Simulation summary

monoclinic CaLaCoPtO₆ [Pc, No. 7] was studied in r2SCAN, where its formation energy per atom equals -2.10 eV per atom.
monoclinic NdAsO₃ [P2₁/m, No. 11] was studied in r2SCAN+rVV10, where its formation energy per atom equals -2.67 eV per atom.
monoclinic Mo₄Te₅Se₃ [Pm, No. 6] was studied in r2SCAN+rVV10, where its formation energy per atom equals -0.45 eV per atom.
Within r2SCANh, monoclinic CaGa₄O₇ [C2/c, No. 15] is found to have a formation energy per atom of -2.33 eV per atom.
Within r2SCAN, hexagonal Ba₆PtGeBi [P6̄, No. 174] is found to have a formation energy per atom of -0.67 eV per atom.
Within r2SCAN, orthorhombic LiSiON [Pca2₁, No. 29] is found to have a formation energy per atom of -2.04 eV per atom.
trigonal Ag₂PtRh₆Ir₃Sb₉Te₁₅ [P3, No. 143] was studied in r2SCAN+rVV10, where its formation energy per atom equals -0.43 eV per atom.
Within HSE06, Li2Zn2InGaP4 [P-4m2] is found to have a formation energy per atom of -0.54 eV per atom.
monoclinic Hg₃S₂O₇ [C2/c, No. 15] (treated as non-magnetic) was studied in rev-vdW-DF2, where its formation energy per atom equals -0.97 eV per atom.
tetragonal Sr₁₀Au₅Bi₂Sb₃ [I4/mmm, No. 139] was studied in r2SCAN+rVV10, where its formation energy per atom equals -1.02 eV per atom.
tetragonal Cu₄GeO₄ [I4̄m2, No. 119] was studied in r2SCAN+U, where its formation energy per atom equals -0.92 eV per atom.
rhombohedral K₄Ba₃Bi₇O₂₁ [R3̄m, No. 166] was studied in r2SCAN+rVV10, where its formation energy per atom equals -1.68 eV per atom.